Calculated properties

La-Ni-Ag compound La2NiAg in #11 | r²SCAN | enthalpy of formation: -0.27 eV/atom
Mg-Au-Zn compound MgAu12Zn6 in #148 | r²SCAN | Au 5d PDOS at EF (states/eV/Au atom): 0.075 | Zn 3d PDOS at EF (states/eV/Zn atom): 0.005
Ag-Ga-Al compound Ag2GaAl4 in #166 | r²SCAN (remark: metallic, and in good metals electrons carry most of the heat) | bulk modulus divided by modulus of rigidity: 3.02 | longitudinal wave speed cL: 4.86 km/s | transverse sound velocity: 2.33 km/s | average sound speed v_avg: 2.62 km/s | θD: 307 K | κph,min: 0.82 W/(m·K)
La-Ni-Ga compound LaNi6Ga6 in #71 | r²SCAN | ratio of absorption cross-section to particle volume for a small sphere suspended in water at wavelengths of 400 to 700 nm: 17 μm²/μm³ | ratio of absorption cross-section to particle volume for a small sphere suspended in water at wavelengths of 700 to 1350 nm: 4.4 μm²/μm³